Calculated properties

Al4TiC4 (aluminum titanium carbide) in P-3m1 was studied in SevenNet-l3i5 (machine-learned potential), where its elastic stiffness constant C44 equals 108.2 GPa, its isotropic Poisson ratio (VRH) equals 0.232, its v_L (polycrystal) equals 9.713 km/s, its aggregate shear-wave velocity V_S equals 5.735 km/s and its elastic Debye temperature θ_D equals 843.2 K.
ordered Sn0.5Si0.5O2 in P2 (biaxially strained by -1.2% in the (100) plane) was studied in rigid-ion Morse (force field), where its volume equals 14.5 Å³/atom.
ordered Mg0.5Cd0.5CuO2 in Pm was studied in PET-OMat-S (machine-learned potential), where its G_VRH equals 20.58 GPa, its Hill-averaged Young's modulus equals 57.84 GPa, its isotropic Poisson ratio (VRH) equals 0.406, its v_L (polycrystal) equals 4.940 km/s, its aggregate shear-wave velocity V_S equals 1.969 km/s and its elastic Debye temperature θ_D equals 283.8 K.
ordered Sn0.125Ge0.125Si0.75 in R3m ((0001)-plane biaxial strain: +3.6%, cell clamped out of plane) was studied in SevenNet-0 (machine-learned potential), where its min. optical phonon freq. at Γ (imag. as negative) equals 103.2 cm⁻¹.